Computed values

Task: estimate the r²SCAN result for Co3Ti3Si2Ge (P-6, #174).
Answer: density of states within about 0.4 eV of the Fermi level 0.634 states/eV per atom, spin polarisation near the Fermi level 7.55 % and largest spin moment on one atom 0.442 μB

Task: estimate the PBEsol result for a neutral vacant ruthenium site in orthorhombic ruthenium diboride (24-atom supercell).
Answer: density of states within about 0.4 eV of the Fermi level 0.264 states/eV per atom

Task: estimate the AM05 result for TaNbGa6 (C2/m).
Answer: density of states within about 0.4 eV of the Fermi level 0.231 states/eV per atom

Q: What does PBEsol give for ordered Ca0.75Sr0.25 (Pm-3m, #221)?
A: The density of states within about 0.4 eV of the Fermi level is 1.226 states/eV per atom.

Q: What does r²SCAN give for a neutral In interstitial in ScInAlAs3 (P3m1) (24-atom cell)?
A: The density of states within about 0.4 eV of the Fermi level is 0.265 states/eV per atom.

Task: estimate the PBEsol result for Ga2ZnLi3Na3 (Cm, #8).
Answer: density of states within about 0.4 eV of the Fermi level 0.413 states/eV per atom and energy of mixing from Na6ZnGa2 and Li6ZnGa2 in the C2/m structure 44.70 meV/atom

Q: What does PBEsol give for antimony-site arsenic in famatinite Cu3SbS4 (1 out of 4)?
A: The density of states within about 0.4 eV of the Fermi level is 0.309 states/eV per atom.

Task: estimate the PBEsol result for selenium-site sulfur (next to 3 Cd and 3 Sn) in Cd2SnSe2Te (P3m1, #156) (1 out of 8).
Answer: density of states within about 0.4 eV of the Fermi level 0.135 states/eV per atom

Q: What does PBE give for the neutral oxygen interstitial in MoTaS2Te2 (P-6m2, #187) (24-atom supercell) (remark: doubtful)?
A: The density of states within about 0.4 eV of the Fermi level is 0.306 states/eV per atom.

Task: estimate the optB88-vdW result for Sb substituting for S (next to 3 Ta) in MoTaS4 (P-6m2) (1 in 16).
Answer: density of states within about 0.4 eV of the Fermi level 0.314 states/eV per atom

Q: What does LDA give for manganese-site nickel in Co2Mn (P-3m1, #164) (1 out of 9)?
A: The density of states within about 0.4 eV of the Fermi level is 1.538 states/eV per atom.

Task: estimate the optB88-vdW result for molybdenum-site aluminum in MoTiSe4 (P-6m2, #187) (1 out of 4).
Answer: density of states within about 0.4 eV of the Fermi level 0.590 states/eV per atom